{"formula": "TaFeCo2", "sg": "P4/mmm", "xc": "DFT-r2SCAN", "enthalpy of formation [eV/atom]": -0.16}
{"formula": "Ti-Pb compound Ti3Pb", "sg": "Pm-3m", "xc": "DFT-PBE", "enthalpy of formation [eV/atom]": -0.03}
{"formula": "europium beryllium oxide EuBeO2", "sg": "Cmce", "xc": "DFT-PBE", "enthalpy of formation [eV/atom]": -2.68}
{"formula": "thallium nickel fluoride Tl2NiF4", "sg": "I4/mmm", "xc": "r2SCAN+U", "enthalpy of formation [eV/atom]": -2.11}
{"formula": "barium gallium antimonide BaGaSb", "sg": "Cmcm", "xc": "DFT-PBE", "enthalpy of formation [eV/atom]": -0.59}
{"formula": "lanthanum manganese silicide LaMnSi2", "sg": "Cmcm", "xc": "DFT-PBEsol", "enthalpy of formation [eV/atom]": -0.63}
{"formula": "K2HgGeSe4", "sg": "I-42m", "xc": "DFT-r2SCAN", "enthalpy of formation [eV/atom]": -0.83}
{"formula": "L21 Ni2NbSn", "xc": "DFT-r2SCAN", "enthalpy of formation [eV/atom]": -0.20}